{"formula": "orthorhombic lutetium monosilicide", "sg": "Cmcm, #63", "case": "chlorine displaced off-center from the silicon lattice site", "xc": "r2SCAN + defect scattering theory", "remark": "not checked against measurements", "residual resistivity in the dilute limit (averaged over directions) [μΩ cm per at.%]": 33.4, "residual resistivity in the dilute limit (along a) [μΩ cm per at.%]": 47.9, "residual resistivity in the dilute limit (along b) [μΩ cm per at.%]": 41.8, "residual resistivity in the dilute limit (along c) [μΩ cm per at.%]": 10.6}
{"formula": "aqueous Si(SiH3)(OH)2-H + HF2⁻ reaction (Si-H cleavage, Si cluster model)", "case": "with 3 extra explicit water molecules and 1 M etchant, via an associative route", "xc": "LC-ωPBE-D3(BJ)/SMD//B3LYP-D4", "remark": "this method missed its lab check", "Gibbs energy of the reactant complex relative to the separated reactants (25 °C) [kJ/mol]": 11.0, "Gibbs energy of the first transition state relative to the separated reactants (Si-F forms, 25 °C) [kJ/mol]": 53.4, "Gibbs energy of the intermediate relative to the separated reactants (adduct, 25 °C) [kJ/mol]": 30.4, "Gibbs energy of the second transition state relative to the separated reactants (Si-H breaks and H transfer, 25 °C) [kJ/mol]": 55.7, "Gibbs energy of the product complex relative to the separated reactants (25 °C) [kJ/mol]": -78.1}
{"formula": "orthorhombic CaRhSn2", "sg": "Cmcm, #63", "case": "relaxed using the r2SCAN functional, a the shortest axis and b the longest", "xc": "HSE06 + Boltzmann transport with a constant mean free path", "remark": "the same calculation in r2SCAN missed its lab check", "apparent carrier density from the size of the mean Hall coefficient at 295 K [×10²² cm⁻³]": 2.10, "Hall mobility at 295 K per nm of mean free path [cm²/(V s)]": 1.54}
{"formula": "gaseous Al(NHtBu)", "case": "name: (tert-butylamido)aluminium", "xc": "ωB97M-V//ωB97X-D3(BJ)", "remark": "not checked against measurements", "adiabatic ionization energy [eV]": 7.86}
{"formula": "free pair of neutral scandium and lead atoms", "case": "lowest-energy spin-unrestricted solution found", "xc": "scalar-relativistic r2SCAN", "expectation value of S² (0.7 Å apart)": 3.77, "expectation value of S² (0.8 Å apart)": 3.76, "expectation value of S² (0.9 Å apart)": 3.76, "expectation value of S² (1 Å apart)": 3.76, "expectation value of S² (1.1 Å apart)": 3.76, "expectation value of S² (1.2 Å apart)": 0.75}
{"formula": "amorphous In-Zn mixed oxide with a molar In-to-Zn ratio of 1:1", "case": "In atom (with a share of the trapped electrons; neighbours O at 2.21, 2.27, 2.36 and 2.41 Å; nearest metal Zn at 2.82 Å; 1.48 Å from the defect) at an O vacancy (charge 0; the missing O was bonded to 1 In and 3 Zn; nearest metals In at 1.5 Å, Zn at 1.7 Å, Zn at 2.4 Å, Zn at 2.4 Å and In at 3.4 Å)", "xc": "LAK ΔSCF on r2SCAN geometries", "remark": "not checked against measurements; a learned potential made the glass", "core-level In 3d binding-energy shift (relative to its element's mean in the defect-free film) [eV]": -0.15}
{"formula": "orthorhombic V3CAs", "sg": "Cmcm, #63", "case": "relaxed using the r2SCAN functional, a the shortest axis and b the longest", "xc": "r2SCAN", "ballistic conductance per area (across the (001) plane) [×10¹⁵ S/m²]": 0.612, "ballistic conductance per area (across the (100) plane) [×10¹⁵ S/m²]": 0.631, "ballistic conductance per area (across the (010) plane) [×10¹⁵ S/m²]": 0.463, "ballistic conductance per area (across the (110) plane) [×10¹⁵ S/m²]": 0.619, "ballistic conductance per area (across the (101) plane) [×10¹⁵ S/m²]": 0.659, "ballistic conductance per area (across the (011) plane) [×10¹⁵ S/m²]": 0.600}
{"formula": "HI* dissociation to H* and I* on the Si-terminated (112) surface of tetragonal MoSi2", "xc": "rev-vdW-DF2", "I-H distance in the transition state (breaking bond) [Å]": 1.81, "magnitude of the transition state's imaginary frequency (rigid slab) [cm-1]": 81, "net Bader charge on the adsorbate in the transition state [e]": -0.18, "zero-point correction to the forward barrier [eV]": -0.06}
{"formula": "cleavage of the Si–N bond in the silicon nitride model cluster SiF3-NHSiH3 by aqueous OH⁻ in the presence of N(CH3)4⁺", "case": "associative mechanism, 3 additional explicit waters, preformed etchant complex at 1 mol/L", "xc": "ωB97M-V/C-PCM//B3LYP-D4", "remark": "this method missed its lab check; in ωB97M-V/SMD it lies below a neighboring minimum, so is no barrier from that side", "Gibbs energy of the third transition state relative to the separated reactants (H transfer, 25 °C) [kJ/mol]": -35.9, "Gibbs energy of the fourth transition state relative to the separated reactants (Si-N breaks, 25 °C) [kJ/mol]": -48.6}
{"formula": "gas-phase dissociative ionization e⁻ + NiPr2 → NiPr + iPr⁺ + 2 e⁻", "case": "parent molecule: diisopropylaminyl radical", "xc": "ωB97M-V//ωB97X-D3(BJ)", "remark": "not checked against measurements", "thermochemical threshold energy at 0 K [eV]": 10.31}
{"formula": "tetragonal copper dialuminide", "sg": "I4/mcm, #140", "case": "isolated 3 nm thick (101) slab, slab of 48 atomic planes cleaved to leave Al 0.34 Å above the underlying Cu plane on each face, conduction along [1-1-1] at 300 K", "xc": "RPBE on rescaled r2SCAN geometries", "remark": "not checked against measurements", "ballistic conductance per width (Fermi level shifted by -0.2 eV) [G₀/nm]": 23.0, "ballistic conductance per width (Fermi level shifted by -0.1 eV) [G₀/nm]": 23.5, "ballistic conductance per width (Fermi level shifted by +0.1 eV) [G₀/nm]": 22.0, "ballistic conductance per width (Fermi level shifted by +0.2 eV) [G₀/nm]": 22.8}
{"formula": "HCl-treated TiO2 anatase (101) (bare before treatment, 1.7 HCl/nm² adsorbed)", "case": "surface area of 1.16 nm² per cell", "xc": "HSE06//r2SCAN+rVV10", "highest occupied level of the slab (relative to vacuum) [eV]": -8.64, "lowest unoccupied level of the slab (relative to vacuum) [eV]": -5.06}